DFT results

When an O vacancy in amorphous In2O3 (180-atom sample no. 2) is calculated with HSE06 (relaxed in HSE06) + transition-state theory with r²SCAN prefactors (remark: a learned potential made the glass; not checked against measurements; corrected for the glass's own relaxation), the log10 of the defect diffusion coefficient in cm²/s for charge state +2 at 100 °C is -18.2, the log10 of the defect diffusion coefficient in cm²/s for charge state +2 at 200 °C is -14.5, the log10 of the defect diffusion coefficient in cm²/s for charge state +2 at 300 °C is -12.1 and the log10 of the defect diffusion coefficient in cm²/s for charge state +2 at 400 °C is -10.4.
When interstitial H in amorphous In-W-Zn oxide (In:W:Zn = 3:1:2) (155-atom sample no. 2) is calculated with HISS + transition-state theory with r²SCAN prefactors (remark: a learned potential made the glass; the activation energy is too high, to judge by measurements on In-Ga-Zn oxides), the log10 D (cm²/s) at 100 °C, E$_F$ at the CBM, with trapping in charge state -1 is -33.2, the log10 D (cm²/s) at 200 °C, E$_F$ at the CBM, with trapping in charge state -1 is -26.3, the log10 D (cm²/s) at 300 °C, E$_F$ at the CBM, with trapping in charge state -1 is -21.8 and the log10 D (cm²/s) at 400 °C, E$_F$ at the CBM, with trapping in charge state -1 is -18.6.
We ran DD-PBE0 + transition-state theory with r²SCAN prefactors on H at an interstitial site in low-density amorphous InGaZnO$_4$, ρ = 5.53 g cm⁻³ (168-atom sample no. 5) (remark: a learned potential made the glass; the activation energy is too high, to judge by measurements) and found that its log10 D (cm²/s) at 100 °C, E$_F$ at the CBM, with trapping in charge state -1 is -22.3.
When oxygen vacancy in amorphous indium–gallium–zinc oxide (In:Ga:Zn atomic ratio 1:3:2) (168-atom sample no. 3) is calculated with HSE06 (relaxed in HSE06) + transition-state theory with r²SCAN prefactors (remark: a learned potential made the glass; not checked against measurements), the log10 of the defect diffusion coefficient in cm²/s for charge state +2 at 100 °C is -18.8, the log10 of the defect diffusion coefficient in cm²/s for charge state +2 at 200 °C is -15.1, the log10 of the defect diffusion coefficient in cm²/s for charge state +2 at 300 °C is -12.8 and the log10 of the defect diffusion coefficient in cm²/s for charge state +2 at 400 °C is -11.2.
When hydrogen interstitial (H_i) in a-In-Ga-Zn-O with In:Ga:Zn = 5:1:3 (mean over samples) is calculated with HSE06 + transition-state theory with r²SCAN prefactors (remark: a learned potential made the glass; the activation energy is too high, to judge by measurements), the log10 D (cm²/s) at 100 °C, E$_F$ at the CBM, with trapping in charge state -1 is -19.1, the log10 D (cm²/s) at 200 °C, E$_F$ at the CBM, with trapping in charge state -1 is -15.3 and the log10 D (cm²/s) at 300 °C, E$_F$ at the CBM, with trapping in charge state -1 is -12.9.
When H interstitial in amorphous In-Hf-O (In:Hf = 5:1) (mean over samples) is calculated with HISS + transition-state theory with r²SCAN prefactors (remark: a learned potential made the glass; the activation energy is too high, to judge by measurements on In-Ga-Zn oxides), the log10 D (cm²/s) at 100 °C, E$_F$ at the CBM, with trapping in charge state -1 is -19.7, the log10 D (cm²/s) at 200 °C, E$_F$ at the CBM, with trapping in charge state -1 is -15.7, the log10 D (cm²/s) at 300 °C, E$_F$ at the CBM, with trapping in charge state -1 is -13.1 and the log10 D (cm²/s) at 400 °C, E$_F$ at the CBM, with trapping in charge state -1 is -11.3.
When hydrogen interstitial (H_i) in a-In-Ga-Zn-O with In:Ga:Zn = 3:1:1 (mean over samples) is calculated with HSE06 + transition-state theory with r²SCAN prefactors (remark: a learned potential made the glass; the activation energy is too high, to judge by measurements), the log10 D (cm²/s) at 100 °C, E$_F$ at the CBM, with trapping in charge state -1 is -18.0 and the log10 D (cm²/s) at 200 °C, E$_F$ at the CBM, with trapping in charge state -1 is -14.5.
When hydrogen interstitial (H_i) in a-In-Ga-Zn-O with In:Ga:Zn = 2:1:2 (mean over samples) is calculated with DD-PBE0 + transition-state theory with r²SCAN prefactors (remark: a learned potential made the glass; the activation energy is too high, to judge by measurements), the log10 of the defect diffusion coefficient in cm²/s for charge state +1 at 100 °C is -18.2.
We ran HISS + transition-state theory with r²SCAN prefactors on H interstitial in amorphous Ga-Zn-O (Ga:Zn = 1:2) (mean over samples) (remark: a learned potential made the glass; the activation energy is too high, to judge by measurements) and found that its log10 of the defect diffusion coefficient in cm²/s for charge state +1 at 100 °C is -20.4, its log10 of the defect diffusion coefficient in cm²/s for charge state +1 at 200 °C is -16.4, its log10 of the defect diffusion coefficient in cm²/s for charge state +1 at 300 °C is -13.7 and its log10 of the defect diffusion coefficient in cm²/s for charge state +1 at 400 °C is -11.9.